Simulation summary

Formula & System & Theory & Bond length Cl-Ti [Å] & Height above the adsorbate-free surface's top heavy atom [Å] \\
\hline
p(2×2) asymmetric-dimer reconstruction of clean Ge(100) & Cl atom (bonded to Ti; one of 3 alike) of intact adsorbed TiCl4, areal coverage of 0.78 per square nanometer & r2SCAN+rVV10 & 2.29 & 1.9 \\